Computed values

crystal	symmetry	system	theory	result
GaCr4Nb	F-43m	Si at the Ga position (SiGa), on 1 of 4 sublattice sites	r2SCAN	unit-cell edge length a 6.779 angstrom; average of the 16 shortest interatomic distances from the doping site 2.830 angstrom; relative variation of the volume per atom -0.745 %
ZnBa2O3	C2/c	Na at the Ba position (NaBa) (site 2 of 2), on 1 of 8 sublattice sites	r2SCAN	unit-cell edge length a 5.751 angstrom; cell length b 11.32 angstrom; c lattice constant 12.58 angstrom; average of the 6 shortest interatomic distances from the doping site 2.713 angstrom; relative variation of the volume per atom -2.201 %
Cr2Tl2BaO8	R-3m	-	r2SCAN	unit-cell edge length a 5.758 angstrom; c lattice constant 22.20 angstrom
La8FeGa2	P-1	Ba substituting for La (next to 4 Ga and 10 La), 1 in 24	r2SCAN	unit-cell edge length a 5.463 angstrom; cell length b 6.799 angstrom; c lattice constant 9.698 angstrom; average of the 14 shortest interatomic distances from the doping site 3.741 angstrom; relative variation of the volume per atom 1.222 %
SrZn2	P6/mmm	Ag substituting for Zn, 1 in 24	r2SCAN	unit-cell edge length a 4.505 angstrom; c lattice constant 4.285 angstrom; average of the 3 shortest interatomic distances from the doping site 2.674 angstrom; relative variation of the volume per atom 0.174 %
BaNiO3	P63mc	Mg substituting for Ni, 1 in 6	PBEsol	unit-cell edge length a 5.581 angstrom; c lattice constant 4.852 angstrom; average of the 6 shortest interatomic distances from the doping site 2.058 angstrom; relative variation of the volume per atom 1.015 %
molybdenum(VI) oxide-II	-	P at the Mo position (PMo), 12.5% P substitution	r2SCAN+rVV10	unit-cell edge length a 3.883 angstrom; cell length b 3.613 angstrom; c lattice constant 7.518 angstrom; average of the 4 shortest interatomic distances from the doping site 1.551 angstrom; relative variation of the volume per atom 3.774 %
Sn3Ge3Si8	P1	-	PBEsol	unit-cell edge length a 4.046 angstrom; cell length b 4.046 angstrom; c lattice constant 23.27 angstrom